{"formula": "Ta-Sn compound Ta3Sn", "sg": "P4/mmm, no. 123", "xc": "r2SCAN", "mean density of states in a window of roughly ±0.2 eV centred on E_F [states/eV per atom]": 0.786, "avg. Fermi velocity v_F [10⁵ m/s]": 3.331, "orientationally averaged unscreened plasma frequency [eV]": 4.078, "unscreened plasma energy in the basal plane [eV]": 3.775, "c-axis Drude plasma frequency [eV]": 4.624, "ρ × λ (directional average) [10⁻¹⁶ Ω m²]": 11.69}
{"formula": "Fe-Ni compound Fe7Ni", "sg": "Im-3m, no. 229", "xc": "PBEsol", "mean density of states in a window of roughly ±0.2 eV centred on E_F [states/eV per atom]": 1.083, "spin polarisation near the Fermi level [%]": -5.64, "largest on-site spin moment [μB]": 2.436}
{"formula": "Mn-Pd-Pt compound MnPd2Pt", "sg": "P4/mmm, no. 123", "xc": "MACE-MPA-0 (machine-learned potential)", "ΔH_f [eV per atom]": -0.30}
{"formula": "W-Ru-Zn compound WRu2Zn", "sg": "Fm-3m, no. 225", "xc": "RPA@r2SCAN", "ΔH_f [eV per atom]": -0.14}